Relaxed structures from a DFT study of interstitial Zn near the interface of amorphous HfO2 on amorphous InGaZn4O7

They can include metastable forms and reference structures, such as a clean host or a free molecule. Learned potentials proposed many of the starting structures, and made any amorphous part.

A periodic cell (Ga11Hf40In11O157Zn45, charge +2), relaxed in HSE06:
264
Lattice="11 0 0 0 11 0 0 0 26.5684" pbc="T T T"
O 4.271 8.664 0.191
O 2.895 6.536 0.641
O 10.995 7.182 0.595
In 1.401 2.52 0.819
O 6.702 8.903 0.821
Zn 2.264 8.383 0.877
O 9.608 9.45 0.927
Zn 7.23 7.013 0.982
Zn 10.986 10.838 0.999
O 6.091 5.469 1.294
Zn 5.906 1.743 1.382
O 1.259 4.482 1.417
O 1.707 10.038 1.465
O 5.094 10.954 1.475
In 7.845 10.377 1.658
Zn 4.324 6.006 1.911
O 10.795 1.583 2.013
Zn 5.085 9.069 2.039
Zn 3.226 0.059 2.117
Zn 10.012 7.897 2.237
O 2.582 1.866 2.429
O 7.755 1.249 2.494
O 5.428 3.149 2.586
Zn 6.882 4.359 2.702
Ga 9.235 2.259 2.838
O 8.834 4.022 2.765
O 8.221 7.086 2.784
O 4.764 7.545 3.089
Zn 1.451 5.152 3.163
O 3.421 5.375 3.563
O 0.06 6.479 3.625
Zn 0.972 1.864 3.682
In 3.746 3.16 3.698
O 7.072 9.648 3.697
Zn 6.55 7.628 3.87
O 3.988 10.511 3.924
O 10.314 9.142 3.963
In 9.049 5.636 4.158
Zn 5.797 0.058 4.345
O 1.738 3.516 4.401
O 10.021 1.852 4.543
O 2.294 8.262 4.502
O 7.04 4.94 4.642
Ga 3.674 6.893 4.695
Ga 0.493 7.894 4.733
Zn 10.336 10.941 4.777
Zn 8.476 8.988 4.931
O 5.032 2.038 5.02
O 1.358 0.274 5.093
Ga 2.796 9.957 5.136
Zn 6.371 3.345 5.466
O 5.274 7.377 5.626
O 8.324 7.203 5.67
Zn 1.116 4.673 5.882
O 10.091 4.952 5.878
Zn 9.645 3.041 6.141
O 2.532 6.059 6.19
O 9.026 10.419 6.169
Zn 6.596 6.046 6.31
O 6.091 10.804 6.349
O 0.194 7.891 6.544
Ga 1.287 1.361 6.635
O 7.818 2.414 6.726
Zn 4.76 1.285 6.758
O 0.575 3.014 6.914
O 5.394 4.457 6.935
Zn 5.38 8.945 6.858
O 3.35 9.433 6.857
Ga 7.738 0.511 6.951
In 9.532 6.58 7.343
O 2.936 1.072 7.381
Zn 3.744 5.247 7.547
Zn 10.441 9.553 7.467
Zn 2.072 7.665 7.557
O 0.127 0.388 7.677
O 7.674 5.525 8
O 6.332 8.29 8.421
O 5.287 1.987 8.512
In 6.625 3.63 8.46
Ga 2.727 10.452 8.467
O 7.719 0.241 8.746
Zn 0.689 3.892 8.725
O 10.736 5.574 8.726
O 9.451 8.387 8.726
O 1.402 9.167 8.748
O 3.505 6.883 8.776
O 2.654 4.143 8.924
Zn 3.381 2.349 9.217
Ga 0.294 0.95 9.432
Zn 5.784 0.49 9.625
O 4.216 10.214 9.617
In 6.79 6.467 9.652
Zn 4.619 8.287 9.698
O 2.097 0.79 9.804
O 10.728 2.613 9.812
In 7.762 9.334 9.812
O 5.385 4.928 10.051
In 10.974 8.978 10.336
Zn 8.301 1.359 10.43
O 7.404 3.135 10.414
O 10.141 10.912 10.358
In 3.328 5.549 10.45
Ga 10.344 5.943 10.46
O 8.5 6.118 10.87
O 6.272 8.044 10.931
O 0.603 7.146 11.012
O 4.096 2.125 11.055
O 6.972 10.993 11.097
Zn 5.597 3.371 11.384
In 3.351 0.023 11.541
O 9.035 8.875 11.484
Zn 8.495 4.281 11.635
O 3.784 7.314 11.588
O 10.509 4.582 11.712
Zn 10.79 2.641 11.77
O 1.587 9.878 11.918
Zn 2.077 8.022 12.133
O 2.445 4.717 12.159
Zn 9.458 10.649 12.238
O 9.113 1.624 12.297
Zn 2.776 2.714 12.417
Zn 8.315 7.409 12.529
Ga 5.209 8.021 12.593
O 4.761 9.816 12.597
Zn 6.427 10.819 12.946
O 1.05 1.879 12.973
Zn 0.599 5.476 13.098
O 5.173 4.008 13.203
O 6.555 7.022 13.412
O 3.727 0.979 13.455
O 8.218 4.117 13.55
O 1.45 7.158 13.727
Zn 1.058 10.888 13.702
O 6.571 1.629 13.804
Zn 3.519 4.99 13.807
Ga 8.296 2.291 13.866
O 9.569 6.677 13.88
O 10.217 9.992 13.881
Zn 6.531 5.096 13.962
Zn 10.764 8.137 14.314
O 7.188 9.581 14.275
O 2.95 3.175 14.45
O 10.945 4.295 14.644
O 4.513 8.155 14.622
Zn 4.08 10.279 14.582
Hf 4.826 2.224 14.698
O 2.205 9.739 14.89
Hf 1.112 2.689 14.998
O 9.322 1.543 15.191
Hf 9.289 5.278 15.354
Hf 2.578 7.726 15.405
Hf 8.752 10.327 15.379
O 3.062 5.761 15.507
Hf 6.521 7.845 15.515
O 0.973 0.851 15.597
O 7.273 5.902 15.613
O 4.773 0.674 16.011
O 5.071 3.772 16.056
O 0.641 7.928 16.13
O 8.47 8.351 16.121
O 8.19 3.776 16.227
O 7.544 0.456 16.553
O 10.261 9.991 16.619
O 1.79 3.306 16.825
Hf 1.316 10.275 16.868
O 5.378 6.569 17.004
O 5.847 9.098 16.977
O 9.816 6.029 17.149
Hf 8.723 2.08 17.212
Hf 3.351 4.612 17.173
O 2.904 8.753 17.174
Hf 6.574 4.71 17.362
Hf 10.101 8.04 17.461
Hf 5.842 0.054 17.66
O 1.924 0.697 18.088
O 10.219 3.503 18.068
Hf 4.47 7.915 18.177
O 10.122 1.023 18.3
O 7.218 2.84 18.312
O 2.972 6.222 18.359
Hf 0.877 2.295 18.516
O 4.869 4.252 18.515
O 0.34 9.378 18.634
O 7.652 5.803 18.742
O 8.753 8.651 18.931
O 7.455 0.251 19.019
O 4.718 9.867 18.956
O 5.069 1.477 19.215
O 2.299 3.794 19.211
Hf 9.515 5.086 19.186
O 0.295 6.862 19.368
Hf 9.328 10.6 19.563
O 5.605 7.414 19.844
Hf 4.155 3.209 20.093
Hf 1.833 5.674 20.088
Hf 7.16 1.962 20.291
Hf 7.633 7.674 20.285
O 8.603 3.613 20.377
Hf 1.026 8.741 20.377
O 0.581 1.987 20.52
Hf 4.317 10.951 20.543
O 2.361 10.281 20.582
O 10.903 4.666 20.74
O 2.714 7.554 20.663
O 8.931 1.101 20.848
O 8.953 6.387 20.918
O 5.867 3.393 21.106
O 10.831 10.312 21.052
O 3.286 1.644 21.168
O 3.539 4.979 21.207
O 8.308 9.502 21.305
O 6.12 0.497 21.431
Hf 9.953 2.712 21.566
Hf 4.652 7.372 21.675
Hf 1.532 0.698 21.814
O 4.69 9.425 21.876
O 10.901 7.962 22.101
O 6.683 7.951 22.162
O 1.37 5.937 22.34
Hf 10.198 5.862 22.426
O 7.818 2.509 22.689
O 5.671 5.875 22.706
Hf 6.559 10.016 22.692
O 10.792 1.134 22.945
Hf 9.838 9.856 22.854
O 1.695 3.266 22.957
Hf 6.507 4.047 22.952
O 1.548 9.715 23.024
Hf 2.925 4.67 23.143
O 10.255 3.921 23.193
O 8.232 5.471 23.398
O 3.524 7.358 23.38
Hf 1.485 7.701 23.478
O 4.585 3.463 23.622
O 8.228 10.858 23.59
O 2.306 1.001 23.757
O 8.774 8.273 23.827
Hf 7.082 7.045 24.079
O 5.688 0.557 24.241
Hf 0.478 2.487 24.46
O 10.942 6.718 24.533
O 5.93 8.828 24.507
Hf 7.715 1.5 24.654
Hf 3.987 1.89 24.835
O 10.717 9.673 24.776
Zn 9.075 4.144 24.88
O 2.475 5.715 24.866
O 7.12 3.567 24.954
Hf 1.754 10.475 24.969
O 9.486 2.106 25.11
O 5.579 6.132 25.307
O 2.083 8.442 25.328
Hf 3.935 7.2 25.431
O 2.341 2.921 25.567
O 3.596 0.019 25.724
O 10.929 4.12 25.717
Hf 9.803 8.089 25.662
O 8.202 6.898 25.89
O 0.74 0.917 26.024
Hf 5.515 10.221 25.98
Zn 5.842 4.349 26.248
Hf 1.041 5.644 26.348
O 7.201 0.424 26.381
O 5.043 2.561 26.365

A periodic cell (Ga11Hf40In11O157Zn45, charge +2), relaxed in HSE06:
264
Lattice="11 0 0 0 11 0 0 0 26.5684" pbc="T T T"
O 4.268 8.676 0.194
O 2.897 6.546 0.64
O 10.998 7.191 0.594
In 1.393 2.525 0.822
O 6.702 8.912 0.819
Zn 2.261 8.393 0.876
O 9.608 9.457 0.923
Zn 7.229 7.02 0.976
Zn 10.991 10.841 1.003
O 6.09 5.477 1.296
Zn 5.905 1.75 1.369
O 1.262 4.489 1.419
O 1.704 10.039 1.493
O 5.09 10.963 1.479
In 7.847 10.384 1.655
Zn 4.323 6.017 1.911
O 10.793 1.587 2.018
Zn 5.084 9.077 2.037
Zn 3.225 0.067 2.125
Zn 10.016 7.904 2.233
O 2.579 1.875 2.434
O 7.753 1.246 2.517
O 5.434 3.152 2.583
Zn 6.886 4.366 2.699
Ga 9.235 2.26 2.847
O 8.837 4.023 2.77
O 8.228 7.088 2.778
O 4.769 7.553 3.091
Zn 1.455 5.158 3.165
O 3.425 5.386 3.572
O 0.065 6.486 3.624
Zn 0.974 1.876 3.687
In 3.75 3.17 3.694
O 7.078 9.649 3.696
Zn 6.561 7.632 3.856
O 3.999 10.521 3.929
O 10.319 9.148 3.961
In 9.057 5.642 4.158
Zn 5.814 0.085 4.32
O 1.745 3.528 4.409
O 2.301 8.265 4.509
O 10.03 1.858 4.55
O 7.045 4.95 4.64
Ga 3.685 6.904 4.698
Ga 0.497 7.901 4.73
Zn 10.344 10.944 4.779
Zn 8.482 8.994 4.933
O 5.035 2.051 5.017
O 1.365 0.278 5.098
Ga 2.805 9.963 5.137
Zn 6.374 3.357 5.462
O 5.286 7.386 5.623
O 8.333 7.207 5.67
Zn 1.129 4.681 5.894
O 10.103 4.961 5.879
Zn 9.654 3.053 6.144
O 2.55 6.072 6.223
O 9.038 10.422 6.173
Zn 6.609 6.055 6.31
O 6.112 10.826 6.329
O 0.198 7.888 6.54
Ga 1.288 1.367 6.639
Zn 4.762 1.288 6.749
O 7.827 2.427 6.725
Zn 5.427 8.981 6.796
O 0.58 3.019 6.92
O 5.403 4.471 6.933
O 3.373 9.437 6.853
Ga 7.755 0.524 6.951
In 9.542 6.582 7.346
O 2.939 1.078 7.384
Zn 10.458 9.55 7.472
Zn 3.754 5.237 7.572
Zn 2.079 7.659 7.558
O 0.137 0.386 7.683
O 7.682 5.526 8.002
O 6.395 8.309 8.367
O 5.295 1.986 8.498
In 6.633 3.623 8.452
Ga 2.726 10.453 8.456
O 7.736 0.253 8.746
Zn 0.697 3.885 8.738
O 10.734 5.563 8.734
O 9.474 8.38 8.729
O 1.411 9.157 8.735
O 3.513 6.897 8.848
O 2.666 4.137 8.918
Zn 3.387 2.34 9.219
Ga 0.295 0.937 9.443
Zn 4.691 8.326 9.516
Zn 5.78 0.51 9.64
O 4.224 10.218 9.589
In 6.793 6.438 9.661
O 2.098 0.772 9.812
O 10.738 2.602 9.822
In 7.779 9.332 9.786
O 5.385 4.896 10.03
Zn 8.297 1.351 10.435
O 7.407 3.125 10.409
In 0.005 8.962 10.352
O 10.153 10.883 10.366
In 3.336 5.516 10.482
Ga 10.338 5.927 10.469
O 8.49 6.117 10.882
O 6.134 7.996 10.873
O 4.123 2.076 11.043
O 0.604 7.122 11.026
O 6.966 10.962 11.089
Zn 5.604 3.348 11.383
O 9.001 8.856 11.474
In 3.348 10.982 11.534
Zn 8.477 4.271 11.646
O 10.473 4.565 11.72
Zn 10.796 2.632 11.781
O 1.603 9.802 11.894
O 3.748 6.975 11.991
O 2.351 4.603 12.098
Zn 2.089 7.96 12.18
Zn 9.433 10.628 12.235
O 9.107 1.609 12.29
Zn 2.78 2.663 12.409
Zn 8.331 7.399 12.556
Ga 5.195 7.966 12.586
O 4.738 9.754 12.568
Zn 6.393 10.791 12.939
O 1.046 1.828 12.973
Zn 0.563 5.455 13.11
O 5.162 4.012 13.176
O 3.73 0.943 13.448
O 6.569 7.032 13.418
O 8.196 4.104 13.558
Zn 3.495 5.063 13.671
Zn 1.044 10.873 13.703
O 6.553 1.619 13.773
O 1.403 7.128 13.77
Ga 8.28 2.276 13.857
O 9.572 6.659 13.891
O 10.209 9.978 13.871
Zn 6.51 5.093 13.971
Zn 10.755 8.13 14.347
O 7.181 9.589 14.277
O 2.963 3.186 14.421
Zn 4.075 10.263 14.601
Hf 4.82 2.228 14.685
O 10.93 4.265 14.65
O 4.522 8.202 14.694
O 2.182 9.724 14.879
Hf 1.135 2.686 14.988
O 9.301 1.527 15.184
Hf 9.281 5.264 15.364
O 3.093 5.759 15.446
Hf 2.578 7.719 15.418
Hf 8.746 10.331 15.377
Hf 6.513 7.849 15.527
O 0.976 0.857 15.605
O 7.267 5.901 15.616
O 4.769 0.681 16.01
O 5.093 3.768 16.04
O 8.471 8.352 16.118
O 8.183 3.769 16.232
O 0.647 7.931 16.163
O 7.535 0.454 16.556
O 10.258 9.993 16.612
O 1.808 3.314 16.815
Hf 1.311 10.276 16.872
O 5.368 6.566 17.008
O 5.867 9.095 17.009
Hf 3.367 4.625 17.12
Hf 8.715 2.074 17.214
O 9.81 6.03 17.152
O 2.903 8.77 17.179
Hf 6.573 4.712 17.365
Hf 10.092 8.044 17.466
Hf 5.836 0.059 17.662
O 1.921 0.701 18.092
O 10.219 3.506 18.066
Hf 4.465 7.922 18.181
O 10.12 1.027 18.298
O 7.218 2.846 18.318
O 2.956 6.22 18.316
Hf 0.881 2.304 18.511
O 4.858 4.254 18.497
O 0.322 9.395 18.644
O 7.649 5.809 18.744
O 8.744 8.662 18.932
O 7.455 0.263 19.02
O 4.708 9.876 18.96
O 5.066 1.484 19.217
O 2.288 3.794 19.218
Hf 9.51 5.087 19.184
O 0.293 6.876 19.366
Hf 9.329 10.607 19.564
O 5.604 7.418 19.843
Hf 4.149 3.217 20.08
Hf 1.838 5.683 20.062
Hf 7.157 1.968 20.295
Hf 7.63 7.68 20.284
O 8.599 3.62 20.381
Hf 1.025 8.747 20.374
O 0.577 1.992 20.517
Hf 4.312 10.96 20.544
O 2.728 7.563 20.623
O 2.358 10.288 20.58
O 10.902 4.674 20.736
O 8.93 1.107 20.852
O 8.954 6.395 20.914
O 5.86 3.404 21.101
O 10.83 10.32 21.056
O 3.28 1.653 21.166
O 3.54 4.998 21.192
O 8.304 9.509 21.309
O 6.116 0.504 21.434
Hf 9.954 2.717 21.563
Hf 4.647 7.381 21.669
Hf 1.528 0.704 21.809
O 4.686 9.433 21.878
O 10.896 7.975 22.104
O 6.678 7.957 22.161
O 1.37 5.96 22.329
Hf 10.202 5.868 22.414
O 7.808 2.514 22.69
O 5.659 5.883 22.709
Hf 6.553 10.022 22.694
O 10.792 1.146 22.945
Hf 6.501 4.056 22.946
Hf 9.827 9.865 22.85
O 1.699 3.294 22.968
O 1.561 9.724 23.021
Hf 2.932 4.698 23.132
O 10.252 3.929 23.19
O 8.226 5.48 23.391
O 3.513 7.364 23.373
Hf 1.475 7.714 23.483
O 4.581 3.476 23.621
O 8.221 10.866 23.597
O 2.299 1.019 23.755
O 8.764 8.285 23.831
Hf 7.079 7.05 24.076
O 5.683 0.566 24.244
Hf 0.478 2.5 24.458
O 10.938 6.723 24.535
O 5.917 8.834 24.509
Hf 7.71 1.514 24.652
Hf 3.98 1.905 24.832
O 10.721 9.671 24.765
Zn 9.072 4.157 24.876
O 2.475 5.726 24.865
O 7.117 3.58 24.952
Hf 1.752 10.487 24.962
O 9.483 2.117 25.106
O 5.575 6.144 25.31
O 2.084 8.455 25.331
Hf 3.934 7.216 25.426
O 2.335 2.926 25.576
O 3.591 0.031 25.723
O 10.925 4.129 25.72
Hf 9.801 8.094 25.659
O 8.202 6.899 25.888
O 0.735 0.919 26.026
Hf 5.509 10.233 25.98
Zn 5.838 4.361 26.245
Hf 1.043 5.649 26.348
O 7.191 0.446 26.391
O 5.036 2.576 26.362

A periodic cell (Ga11Hf40In11O157Zn45, charge +1, net moment 1 μB), relaxed in HSE06:
264
Lattice="11 0 0 0 11 0 0 0 26.5684" pbc="T T T"
O 4.281 8.655 0.189
O 2.898 6.53 0.638
O 10.991 7.175 0.581
In 1.403 2.52 0.821
O 6.705 8.906 0.811
Zn 2.286 8.376 0.885
O 9.611 9.444 0.911
Zn 7.232 7.016 0.985
Zn 10.975 10.844 0.994
O 6.092 5.468 1.275
Zn 5.906 1.746 1.4
O 1.258 4.484 1.412
O 1.721 10.055 1.386
O 5.096 10.956 1.455
In 7.852 10.372 1.661
Zn 4.33 5.994 1.917
O 10.791 1.586 1.997
Zn 3.227 0.062 2.108
Zn 5.101 9.082 2.06
Zn 10.013 7.89 2.236
O 2.579 1.863 2.428
O 7.748 1.265 2.454
O 5.403 3.168 2.567
O 8.828 4.03 2.74
Zn 6.873 4.359 2.699
Ga 9.229 2.268 2.825
O 8.218 7.088 2.769
O 4.771 7.539 3.08
Zn 1.443 5.153 3.166
O 3.415 5.375 3.557
O 0.052 6.488 3.604
Zn 0.965 1.865 3.683
In 3.74 3.162 3.713
O 7.062 9.657 3.677
Zn 6.551 7.612 3.888
O 10.313 9.147 3.943
O 3.99 10.491 3.9
In 9.045 5.635 4.15
Zn 5.792 0.067 4.351
O 1.725 3.521 4.393
O 10.01 1.856 4.526
O 2.291 8.261 4.478
O 7.031 4.941 4.629
Ga 3.669 6.889 4.693
Ga 0.489 7.897 4.723
Zn 10.335 10.945 4.769
Zn 8.472 8.993 4.915
O 5.04 2.024 5.008
O 1.359 0.276 5.082
Ga 2.795 9.952 5.125
Zn 6.378 3.34 5.468
O 5.272 7.374 5.619
O 8.315 7.206 5.651
Zn 1.114 4.676 5.883
O 10.091 4.956 5.869
Zn 9.645 3.043 6.137
O 2.534 6.062 6.188
O 9.028 10.415 6.159
Zn 6.591 6.039 6.311
O 6.09 10.799 6.35
O 0.193 7.892 6.535
Ga 1.29 1.36 6.63
O 7.819 2.413 6.725
Zn 4.764 1.289 6.76
Zn 5.383 8.943 6.848
O 3.346 9.427 6.848
Ga 7.74 0.508 6.944
O 0.572 3.012 6.912
O 5.395 4.449 6.933
In 9.531 6.578 7.333
O 2.939 1.068 7.379
Zn 10.438 9.552 7.449
Zn 3.742 5.238 7.546
Zn 2.075 7.662 7.55
O 0.135 0.382 7.675
O 7.681 5.524 7.992
In 6.647 3.613 8.45
O 6.336 8.287 8.415
O 5.285 1.984 8.519
Ga 2.729 10.448 8.462
O 7.724 0.238 8.742
Zn 0.687 3.892 8.719
O 10.739 5.578 8.73
O 9.457 8.391 8.724
O 3.506 6.879 8.78
O 1.413 9.158 8.756
O 2.652 4.14 8.93
Zn 3.383 2.348 9.217
Ga 0.298 0.948 9.428
Zn 5.792 0.477 9.612
In 6.784 6.455 9.646
O 4.218 10.21 9.62
Zn 4.624 8.283 9.668
O 2.1 0.787 9.805
O 10.728 2.611 9.814
In 7.761 9.327 9.803
O 5.381 4.923 10.068
In 10.966 8.971 10.319
Zn 8.306 1.357 10.422
O 7.407 3.13 10.428
O 10.149 10.913 10.364
In 3.329 5.545 10.453
Ga 10.34 5.939 10.462
O 8.495 6.118 10.877
O 6.261 8.04 10.925
O 0.588 7.148 11.034
O 4.086 2.126 11.068
O 6.976 10.991 11.097
Zn 5.594 3.367 11.38
In 3.358 0.024 11.537
O 9.03 8.875 11.486
Zn 8.493 4.278 11.637
O 3.773 7.297 11.616
O 10.505 4.58 11.72
Zn 10.789 2.638 11.766
O 1.594 9.888 11.937
Zn 2.071 8.028 12.132
O 2.435 4.718 12.174
Zn 9.457 10.645 12.234
O 9.115 1.62 12.304
Zn 2.769 2.716 12.419
Zn 8.31 7.406 12.522
Ga 5.21 8.02 12.573
O 4.762 9.814 12.607
Zn 6.43 10.818 12.94
O 1.046 1.885 12.985
Zn 0.62 5.471 13.086
O 5.175 4.002 13.215
O 6.546 7.028 13.416
O 3.729 0.978 13.468
O 8.223 4.12 13.562
O 1.444 7.165 13.736
Zn 1.062 10.891 13.699
O 6.574 1.625 13.814
Zn 3.525 4.992 13.809
Ga 8.297 2.291 13.864
O 9.553 6.687 13.891
O 10.214 9.998 13.887
Zn 6.532 5.101 13.957
Zn 10.761 8.14 14.306
O 7.18 9.585 14.285
O 2.952 3.178 14.459
O 4.508 8.164 14.648
Zn 4.084 10.278 14.584
Hf 4.827 2.223 14.698
O 10.952 4.306 14.651
O 2.204 9.749 14.904
Hf 1.112 2.693 15
O 9.32 1.552 15.198
Hf 9.289 5.28 15.347
Hf 2.576 7.731 15.406
Hf 8.748 10.333 15.377
O 3.063 5.766 15.51
Hf 6.515 7.848 15.513
O 0.966 0.858 15.607
O 7.269 5.905 15.615
O 4.775 0.679 16.022
O 5.072 3.773 16.065
O 0.636 7.947 16.133
O 8.465 8.358 16.123
O 8.19 3.784 16.24
O 7.543 0.461 16.558
O 10.248 10.003 16.628
O 1.795 3.308 16.831
Hf 1.307 10.275 16.867
O 5.378 6.565 17.011
O 5.848 9.097 16.985
O 9.815 6.033 17.148
Hf 8.725 2.084 17.215
Hf 3.356 4.612 17.172
O 2.896 8.748 17.185
Hf 6.575 4.713 17.364
Hf 10.09 8.044 17.454
Hf 5.843 0.053 17.663
O 1.924 0.692 18.092
O 10.226 3.506 18.069
Hf 4.467 7.914 18.178
O 10.124 1.029 18.305
O 7.218 2.839 18.317
O 2.974 6.217 18.363
Hf 0.881 2.293 18.517
O 4.871 4.253 18.521
O 0.327 9.38 18.639
O 7.656 5.807 18.749
O 8.747 8.649 18.929
O 7.458 0.249 19.023
O 4.717 9.866 18.959
O 5.068 1.475 19.217
O 2.302 3.789 19.218
Hf 9.523 5.089 19.185
O 0.299 6.859 19.37
Hf 9.332 10.596 19.562
O 5.606 7.412 19.842
Hf 4.159 3.207 20.094
Hf 1.837 5.67 20.091
Hf 7.167 1.96 20.296
Hf 7.635 7.668 20.283
O 8.61 3.614 20.374
Hf 1.028 8.737 20.374
O 0.589 1.984 20.521
Hf 4.319 10.949 20.546
O 2.364 10.278 20.583
O 10.91 4.664 20.738
O 2.718 7.553 20.661
O 8.939 1.099 20.845
O 8.961 6.387 20.921
O 5.87 3.391 21.106
O 10.837 10.311 21.053
O 3.291 1.64 21.175
O 3.545 4.98 21.207
O 8.315 9.498 21.302
O 6.124 0.493 21.429
Hf 9.96 2.711 21.563
Hf 4.656 7.368 21.672
Hf 1.535 0.693 21.82
O 4.692 9.423 21.877
O 10.91 7.963 22.096
O 6.685 7.951 22.156
O 1.376 5.935 22.338
Hf 10.204 5.863 22.431
O 7.821 2.507 22.677
O 5.681 5.87 22.691
Hf 6.562 10.014 22.694
O 10.794 1.135 22.94
Hf 9.841 9.851 22.852
O 1.703 3.266 22.957
Hf 6.513 4.044 22.951
O 1.559 9.715 23.03
Hf 2.932 4.67 23.145
O 10.26 3.921 23.188
O 8.237 5.467 23.397
O 3.53 7.346 23.378
Hf 1.492 7.702 23.476
O 4.591 3.461 23.619
O 8.235 10.858 23.581
O 2.3 1 23.764
O 8.778 8.27 23.818
Hf 7.085 7.042 24.075
O 5.696 0.549 24.228
Hf 0.486 2.48 24.459
O 10.942 6.715 24.518
O 5.937 8.823 24.5
Hf 7.716 1.492 24.655
Hf 3.994 1.884 24.832
O 10.72 9.668 24.77
O 7.129 3.563 24.948
Zn 9.082 4.138 24.877
O 2.478 5.708 24.865
Hf 1.76 10.47 24.987
O 9.489 2.104 25.1
O 5.579 6.12 25.287
O 2.089 8.43 25.324
Hf 3.939 7.193 25.433
O 2.354 2.916 25.57
O 3.608 0.013 25.711
O 10.937 4.117 25.709
Hf 9.803 8.087 25.661
O 8.199 6.901 25.883
O 0.736 0.923 26.013
Hf 5.526 10.213 25.982
Zn 5.85 4.34 26.247
Hf 1.045 5.641 26.348
O 7.223 0.4 26.359
O 5.066 2.542 26.351
